[rev-vdW-DF2//r²SCAN+rVV10] otherwise clean (110)-oriented GaAs surface, reaction H* + H* → H2(g) (recombinative desorption) at two bonded surface atoms (In-H and As-H), 1.35 nm² slab cell (remark: not checked against measurements): reaction energy to the separated products = -0.16 eV, energy of reaction to the adsorbed products (desorption not included) = -0.21 eV, energy cost of desorbing the gaseous product from the surface = 0.05 eV
[HSE06] Si vacancy near the Al2O3/4H-SiC(0001) interface, 4H-SiC(000-1)/Al2O3, C face, interface 2, 1.4 Å inside the SiC, site coordination 4 C (remark: one site in one model; a metastable level; the defect moves or rebonds away from this site; includes a wider rearrangement of the stack; not converged with the cell's size; this method missed its lab check): position of the +2/+1 charge transition level relative to the valence-band maximum of 4H-SiC = 3.01 eV, (+2/+1) level below E_C of 4H-SiC = 0.13 eV, +2/+1 CTL referenced to the VBM of amorphous Al2O3 = 5.48 eV, (+2/+1) charge transition level below the CBM of amorphous Al2O3 = -0.05 eV
[HSE06] ZB indium phosphide, (Se(P) + V(In)) complex, charge -1, spin 1/2, about Cs symmetry, nucleus: P with 4 In at 2.56 to 2.58 Å, 4.06 Å from the atom with the most spin, mean of 2 alike: Voronoi spin population of the atom = 0.042 electrons, N_s↑ − N_s↓ in the atom's PAW sphere = 0.002 electrons, p contribution to the site's PAW-sphere spin magnetisation = 0.024 electrons
[harmonic transition-state theory on r²SCAN+rVV10//rev-vdW-DF2] reaction MoO2(acac)2* → MoO2(acac)* + acac* on Mo(110) precovered with 11.4 Si per nm², 1.75 nm² cell, acac: acetylacetonate (remark: the same calculation in rev-vdW-DF2 missed its lab check on clean surfaces' barriers; the barrier may be too high, as the path starts above the reactants' lowest state; DFT didn't follow the whole path; may be too fast, as any rise to the separated fragments isn't counted): log10 of the forward rate constant in s⁻¹ at 200 °C = 2.0, log10 of the forward rate constant in s⁻¹ at 300 °C = 3.7, log10 of the forward rate constant in s⁻¹ at 400 °C = 5.0, log10 of the fraction of gas-phase collisions with the surface that lead to reaction at 300 °C = 0.0
[r²SCAN+rVV10] Si0.5Ge0.5(100)-(2×1), with one H on each dimer atom, etch step (*Ge)(*Si)(*SiH)GeF + HF(g) → (*Si)(*SiH)GeF2 + *GeH (HF breaking the Ge-Ge back bond), at the Ge that starts bonded to F at 1.77, Si at 2.40, Si at 2.47 and Ge at 2.44 Å, whose 2.44 Å bond breaks, 1.22 nm² cell (remark: its k-points omit Γ, so the gap may be too wide; one random arrangement of the alloy): slab valence band maximum (VBM) including surface states, relative to vacuum, before reaction = -5.38 eV, lowest unoccupied level of the slab relative to the vacuum level before reaction = -3.73 eV
[LC-ωPBE] near-interface Si dangling bond backed by three Si, Si2N2O on Si(001), 1.0 Å into the Si from interface 2, total charge 0, reaction: Si• + H2 → Si-H + H (remark: one path at one site in one model; an end point may not be fully relaxed; the same calculation in HSE06 missed its lab check): reaction energy ΔE_r with non-interacting reactants and non-interacting products = 1.09 eV
[harmonic transition-state theory on optB88-vdW//rev-vdW-DF2] cyclo[CH2CH2CH2CH2CH2CH2CH2CH]* dissociating to cyclo[CH2CH2CH2CH2CH2CH2CHCH]* + H* on the θ-phase CuAl2(101) surface with Al/Cu termination (remark: the same calculation in rev-vdW-DF2 missed its lab check on barriers): log10 of the forward rate constant in s⁻¹ at 200 °C = 2.1, log10 of the forward rate constant in s⁻¹ at 300 °C = 4.0, log10 of the forward rate constant in s⁻¹ at 400 °C = 5.4, log10 of the reverse rate coefficient in s⁻¹ per surface site at 300 °C, for unit coverages of the reacting species = 6.8
[LDA] Pca2₁ Hf0.5Zr0.5O2 with 3.12% Be on cation sites, compensated by vacancies on 1.56% of O sites, (001) layer under equibiaxial strain of -2%, one Zr16Hf15BeO63 special quasi-random cell, domain-wall-free switching through Pbcm with oxygen displaced across the cation layers (remark: the same calculation in r2SCAN+rVV10 missed its lab check; real films switch at far lower fields): intrinsic coercive field from the maximum slope of the switching path, forward = 17.4 MV/cm, backward-switching intrinsic E_c, from the steepest gradient of the energy–polarization path = 18.9 MV/cm